At the DFT-r2SCAN level, KAsP₂O₇ [P-1, triclinic] shows a bulk modulus B0 of 16 GPa.

At the r2SCAN+rVV10 level, Tl2InGaTe4 [C2/c] shows a bulk modulus B0 of 23 GPa.

According to DFT-r2SCAN, Mg₆Se₅S [C2/m, monoclinic] has a bulk modulus B0 of 69 GPa.

According to r2SCAN+U, AlSiCN [P3m1, trigonal] has a bulk modulus B0 of 217 GPa.

At the DFT-r2SCAN level, NaCaAt₃ [R3c, rhombohedral] shows a bulk modulus B0 of 16 GPa.

At the DFT-r2SCAN level, antipolar orthorhombic zirconium oxide shows a bulk modulus B0 of 209 GPa. Measurements on it find a bulk modulus of 290 GPa (OI).

According to DFT-PBEsol, Mg₃N [R-3c, rhombohedral] has a bulk modulus B0 of 45 GPa.

At the r2SCAN+U level, Ba₃CdCo₂O₆ [C2, monoclinic] shows a bulk modulus B0 of 83 GPa.

At the r2SCAN+rVV10 level, MgSb₂I₂ [P-3m1, trigonal] shows a bulk modulus B0 of 19 GPa.

At the DFT-r2SCAN level, Tc₇N [R-3, rhombohedral] shows a bulk modulus B0 of 323 GPa.

According to r2SCAN+U, NaFePdO₄ [P2/m, monoclinic] has a bulk modulus B0 of 83 GPa.

According to DFT-r2SCAN, Sr₂La₂MgO₄(O₂)₂ [C2/c, monoclinic] has a bulk modulus B0 of 110 GPa.

At the DFT-r2SCAN level, ScZr₂N₃ [P-3m1, trigonal] shows a bulk modulus B0 of 246 GPa.

At the DFT-r2SCAN level, Y₃ONS₂ [C2/m, monoclinic] shows a bulk modulus B0 of 90 GPa.

According to DFT-r2SCAN, W₄Ni₄BeB₃ [Pm, monoclinic] has a bulk modulus B0 of 313 GPa.

At the DFT-r2SCAN level, BaSn₂P₂ [R-3m, rhombohedral] (spin-paired calculation) shows a bulk modulus B0 of 44 GPa.

According to DFT-r2SCAN, Ho3Mn2Ni7 [R-3m] has a bulk modulus B0 of 130 GPa.

According to r2SCAN+rVV10, defect chalcopyrite magnesium gallium selenide has a bulk modulus B0 of 40 GPa.

At the r2SCAN+rVV10 level, CsInSb₂As₂ [C222₁, orthorhombic] shows a bulk modulus B0 of 19 GPa.

According to DFT-r2SCAN, NaLiSrMgF₆ [P2₁, monoclinic] has a bulk modulus B0 of 62 GPa.

According to DFT-r2SCAN, Mn2CoNi [Fm-3m] has a bulk modulus B0 of 183 GPa.

According to DFT-r2SCAN, barium tetraborate [Pnma, orthorhombic] has a bulk modulus B0 of 174 GPa.

According to DFT-r2SCAN, Hf5Ge3B [P63/mcm] has a bulk modulus B0 of 148 GPa.

At the DFT-r2SCAN level, Y₂ZrN₃ [P-3m1, trigonal] shows a bulk modulus B0 of 200 GPa.